r2SCAN meta-GGA run on tetragonal Co3Pt (I4/mmm) finished: bare Drude plasma energy = 6.48 eV, minimum principal-axis bare plasma energy ħω_p,min = 6.40 eV, Q_LSP (−ε′/ε″) at 633 nm = 0.39, solar absorptance αs (opaque) = 30 %, luminous transmittance T_lum for a 10 nm thin film = 19 %, width of the photon-energy range with hyperbolic dispersion = 0.00 eV
r2SCAN meta-GGA run on Ti4CuZn (P4/mmm) finished: bare Drude plasma energy = 3.03 eV, minimum principal-axis bare plasma energy ħω_p,min = 2.62 eV, ħω of the lowest plasmon = 5.49 eV, solar absorptance αs (opaque) = 42 %, luminous transmittance T_lum for a 10 nm thin film = 17 %, width of the photon-energy range with hyperbolic dispersion = 0.00 eV
r2SCAN meta-GGA run on Ti3S4 (P63/m) finished: bare Drude plasma energy = 1.84 eV, minimum principal-axis bare plasma energy ħω_p,min = 1.65 eV, ħω of the lowest plasmon = 2.79 eV, spectral width of the transmission window above the plasmon = 0.00 eV, solar absorptance αs (opaque) = 54 %, luminous transmittance T_lum for a 10 nm thin film = 45 %
r2SCAN meta-GGA run on orthorhombic Mg5TiPd6 (Cmmm) finished: bare Drude plasma energy = 4.64 eV, minimum principal-axis bare plasma energy ħω_p,min = 3.36 eV, ħω of the lowest plasmon = 7.98 eV, Q_LSP (−ε′/ε″) at 633 nm = 0.68, solar absorptance αs (opaque) = 33 %, luminous transmittance T_lum for a 10 nm thin film = 30 %
r2SCAN meta-GGA run on Mg8Au2Ga (C2/m) finished: bare Drude plasma energy = 5.82 eV, minimum principal-axis bare plasma energy ħω_p,min = 5.54 eV, ħω of the lowest plasmon = 11.64 eV, Q_LSP (−ε′/ε″) at 633 nm = 1.1, solar absorptance αs (opaque) = 24 %, luminous transmittance T_lum for a 10 nm thin film = 20 %
r2SCAN meta-GGA run on orthorhombic MgAu3Sn (Pmmn) finished: bare Drude plasma energy = 5.88 eV, minimum principal-axis bare plasma energy ħω_p,min = 5.33 eV, ħω of the lowest plasmon = 11.12 eV, Q_LSP (−ε′/ε″) at 633 nm = 1.3, solar absorptance αs (opaque) = 23 %, luminous transmittance T_lum for a 10 nm thin film = 25 %
r2SCAN meta-GGA run on tetragonal IrPdZnAl (P4mm) finished: bare Drude plasma energy = 5.60 eV, minimum principal-axis bare plasma energy ħω_p,min = 4.68 eV, ħω of the lowest plasmon = 19.36 eV, Q_LSP (−ε′/ε″) at 633 nm = 0.17, solar absorptance αs (opaque) = 43 %, luminous transmittance T_lum for a 10 nm thin film = 30 %
r2SCAN meta-GGA run on tetragonal Ca2Pt7AlP3 (I-4m2) finished: bare Drude plasma energy = 2.47 eV, minimum principal-axis bare plasma energy ħω_p,min = 0.99 eV, ħω of the lowest plasmon = 16.03 eV, solar absorptance αs (opaque) = 44 %, luminous transmittance T_lum for a 10 nm thin film = 24 %, width of the photon-energy range with hyperbolic dispersion = 0.00 eV
r2SCAN+rVV10 run on CsCl-type ThBi finished: bare Drude plasma energy = 3.36 eV, ħω of the lowest plasmon = 8.58 eV, solar absorptance αs (opaque) = 50 %, luminous transmittance T_lum for a 10 nm thin film = 16 %, avg. Im ε_inter for λ from 800 to 2500 nm = 17
r2SCAN meta-GGA run on orthorhombic YNb6Sn6 (Immm) finished: bare Drude plasma energy = 2.39 eV, minimum principal-axis bare plasma energy ħω_p,min = 2.33 eV, ħω of the lowest plasmon = 16.89 eV, solar absorptance αs (opaque) = 45 %, luminous transmittance T_lum for a 10 nm thin film = 26 %, width of the photon-energy range with hyperbolic dispersion = 0.00 eV
r2SCAN meta-GGA run on tetragonal Hf2TiAgN (P4/mmm) finished: bare Drude plasma energy = 3.16 eV, ħω of the lowest plasmon = 13.08 eV, solar absorptance αs (opaque) = 49 %, luminous transmittance T_lum for a 10 nm thin film = 25 %, avg. Im ε_inter for λ from 800 to 2500 nm = 21
r2SCAN meta-GGA run on Y6Mg23Sb (Fm-3m) finished: bare Drude plasma energy = 2.47 eV, ħω of the lowest plasmon = 11.47 eV, Q_LSP (−ε′/ε″) at 633 nm = 0.42, solar absorptance αs (opaque) = 32 %, luminous transmittance T_lum for a 10 nm thin film = 22 %, avg. Im ε_inter for λ from 800 to 2500 nm = 56
r2SCAN meta-GGA run on monoclinic FrPtTl (C2/m) finished: bare Drude plasma energy = 2.40 eV, minimum principal-axis bare plasma energy ħω_p,min = 1.93 eV, solar absorptance αs (opaque) = 57 %, luminous transmittance T_lum for a 10 nm thin film = 39 %, width of the photon-energy range with hyperbolic dispersion = 0.00 eV, avg. Im ε_inter for λ from 800 to 2500 nm = 16
r2SCAN meta-GGA run on tetragonal Zr4IrBi2 (I4/mcm) finished: bare Drude plasma energy = 2.07 eV, minimum principal-axis bare plasma energy ħω_p,min = 1.52 eV, ħω of the lowest plasmon = 15.43 eV, solar absorptance αs (opaque) = 49 %, luminous transmittance T_lum for a 10 nm thin film = 26 %, width of the photon-energy range with hyperbolic dispersion = 0.00 eV
r2SCAN meta-GGA run on tetragonal Cu4Au4In (I4/m) finished: bare Drude plasma energy = 6.85 eV, minimum principal-axis bare plasma energy ħω_p,min = 6.04 eV, Q_LSP (−ε′/ε″) at 633 nm = 1.4, solar absorptance αs (opaque) = 23 %, luminous transmittance T_lum for a 10 nm thin film = 37 %, width of the photon-energy range with hyperbolic dispersion = 0.00 eV
r2SCAN meta-GGA run on trigonal Y3CBiN (P-3m1) finished: bare Drude plasma energy = 3.79 eV, minimum principal-axis bare plasma energy ħω_p,min = 0.32 eV, ħω of the lowest plasmon = 12.87 eV, solar absorptance αs (opaque) = 50 %, luminous transmittance T_lum for a 10 nm thin film = 42 %, width of the photon-energy range with hyperbolic dispersion = 0.00 eV
r2SCAN meta-GGA run on tetragonal YCu4Al8 (I4/mmm) finished: bare Drude plasma energy = 4.46 eV, ħω of the lowest plasmon = 16.19 eV, Q_LSP (−ε′/ε″) at 633 nm = 0.08, solar absorptance αs (opaque) = 33 %, luminous transmittance T_lum for a 10 nm thin film = 12 %, width of the photon-energy range with hyperbolic dispersion = 0.00 eV
r2SCAN meta-GGA run on Sr2Rh2Al3 (C2/m) finished: bare Drude plasma energy = 3.45 eV, minimum principal-axis bare plasma energy ħω_p,min = 2.52 eV, ħω of the lowest plasmon = 13.40 eV, Q_LSP (−ε′/ε″) at 633 nm = 0.19, solar absorptance αs (opaque) = 43 %, luminous transmittance T_lum for a 10 nm thin film = 39 %
r2SCAN meta-GGA run on AgAl (P-6m2) finished: bare Drude plasma energy = 6.73 eV, ħω of the lowest plasmon = 12.59 eV, Q_LSP (−ε′/ε″) at 633 nm = 0.42, solar absorptance αs (opaque) = 27 %, luminous transmittance T_lum for a 10 nm thin film = 11 %, width of the photon-energy range with hyperbolic dispersion = 0.00 eV
r2SCAN+rVV10 run on monoclinic PdTe2Se2 (C2/m) finished: bare Drude plasma energy = 3.11 eV, minimum principal-axis bare plasma energy ħω_p,min = 2.63 eV, ħω of the lowest plasmon = 15.93 eV, Q_LSP (−ε′/ε″) at 633 nm = 0.25, solar absorptance αs (opaque) = 47 %, luminous transmittance T_lum for a 10 nm thin film = 35 %
r2SCAN meta-GGA run on orthorhombic Zr2Au2Ga3 (Cmcm) finished: bare Drude plasma energy = 2.90 eV, minimum principal-axis bare plasma energy ħω_p,min = 2.64 eV, ħω of the lowest plasmon = 14.19 eV, solar absorptance αs (opaque) = 41 %, luminous transmittance T_lum for a 10 nm thin film = 16 %, width of the photon-energy range with hyperbolic dispersion = 0.00 eV
r2SCAN+rVV10 run on monoclinic La4AuBr5 (C2/m) finished: bare Drude plasma energy = 1.70 eV, minimum principal-axis bare plasma energy ħω_p,min = 0.69 eV, ħω of the lowest plasmon = 10.07 eV, solar absorptance αs (opaque) = 71 %, luminous transmittance T_lum for a 10 nm thin film = 74 %, width of the photon-energy range with hyperbolic dispersion = 0.17 eV
r2SCAN meta-GGA run on Mg2Cu3Ge (R-3m) finished: bare Drude plasma energy = 6.10 eV, minimum principal-axis bare plasma energy ħω_p,min = 5.99 eV, ħω of the lowest plasmon = 15.10 eV, Q_LSP (−ε′/ε″) at 633 nm = 0.95, solar absorptance αs (opaque) = 29 %, luminous transmittance T_lum for a 10 nm thin film = 22 %
r2SCAN meta-GGA run on tetragonal Zr2Si2TeS (P4mm) finished: bare Drude plasma energy = 2.36 eV, minimum principal-axis bare plasma energy ħω_p,min = 0.54 eV, ħω of the lowest plasmon = 18.67 eV, solar absorptance αs (opaque) = 54 %, luminous transmittance T_lum for a 10 nm thin film = 34 %, width of the photon-energy range with hyperbolic dispersion = 0.00 eV
r2SCAN meta-GGA run on Co3Ni (Pmmn) finished: bare Drude plasma energy = 6.43 eV, minimum principal-axis bare plasma energy ħω_p,min = 6.32 eV, Q_LSP (−ε′/ε″) at 633 nm = 0.25, solar absorptance αs (opaque) = 31 %, luminous transmittance T_lum for a 10 nm thin film = 12 %, width of the photon-energy range with hyperbolic dispersion = 0.00 eV
r2SCAN meta-GGA run on tetragonal Mn4Co3Ni (P4/mmm) finished: bare Drude plasma energy = 4.08 eV, minimum principal-axis bare plasma energy ħω_p,min = 4.02 eV, ħω of the lowest plasmon = 15.44 eV, solar absorptance αs (opaque) = 44 %, luminous transmittance T_lum for a 10 nm thin film = 24 %, width of the photon-energy range with hyperbolic dispersion = 0.00 eV
r2SCAN meta-GGA run on hexagonal ZrZn3 (P63/mmc) finished: bare Drude plasma energy = 4.21 eV, minimum principal-axis bare plasma energy ħω_p,min = 4.00 eV, ħω of the lowest plasmon = 14.92 eV, Q_LSP (−ε′/ε″) at 633 nm = 0.03, solar absorptance αs (opaque) = 44 %, luminous transmittance T_lum for a 10 nm thin film = 28 %
r2SCAN meta-GGA run on rhombohedral La2RuZn3 (R-3m) finished: bare Drude plasma energy = 4.24 eV, minimum principal-axis bare plasma energy ħω_p,min = 3.64 eV, ħω of the lowest plasmon = 12.08 eV, Q_LSP (−ε′/ε″) at 633 nm = 0.15, solar absorptance αs (opaque) = 36 %, luminous transmittance T_lum for a 10 nm thin film = 19 %
r2SCAN meta-GGA run on tetragonal TaRu3Si2 (P4/mmm) finished: bare Drude plasma energy = 5.72 eV, minimum principal-axis bare plasma energy ħω_p,min = 3.05 eV, solar absorptance αs (opaque) = 45 %, luminous transmittance T_lum for a 10 nm thin film = 25 %, width of the photon-energy range with hyperbolic dispersion = 0.27 eV, avg. Im ε_inter for λ from 800 to 2500 nm = 16
r2SCAN meta-GGA run on orthorhombic TbRuSi (Pnma) finished: bare Drude plasma energy = 2.86 eV, minimum principal-axis bare plasma energy ħω_p,min = 2.01 eV, ħω of the lowest plasmon = 17.58 eV, solar absorptance αs (opaque) = 49 %, luminous transmittance T_lum for a 10 nm thin film = 28 %, width of the photon-energy range with hyperbolic dispersion = 0.00 eV
r2SCAN meta-GGA run on tetragonal Ni8Ru (I4/mmm) finished: bare Drude plasma energy = 5.76 eV, minimum principal-axis bare plasma energy ħω_p,min = 5.68 eV, Q_LSP (−ε′/ε″) at 633 nm = 0.56, solar absorptance αs (opaque) = 28 %, luminous transmittance T_lum for a 10 nm thin film = 16 %, width of the photon-energy range with hyperbolic dispersion = 0.00 eV
r2SCAN meta-GGA run on Y4SiSe2S (P2/m) finished: bare Drude plasma energy = 4.13 eV, minimum principal-axis bare plasma energy ħω_p,min = 3.67 eV, ħω of the lowest plasmon = 16.85 eV, solar absorptance αs (opaque) = 57 %, luminous transmittance T_lum for a 10 nm thin film = 54 %, width of the photon-energy range with hyperbolic dispersion = 0.00 eV